First-principles data

- hexagonal Gd2O3 (P-3m1), -3% uniaxial strain along [1-100]: DFT-PBEsol unit-cell parameter a 3.638 Å, c-axis lattice parameter 5.882 Å, crystal density 8.716 g/cm^3, average nearest-neighbor distance 2.268 Å, shortest Gd–neighbor distance in the first coordination shell 2.218 Å, distance from Gd to its farthest first-shell neighbor 2.636 Å; vs experiment: unstrained Gd2O3 (Ia-3): density 7.47 g/cm³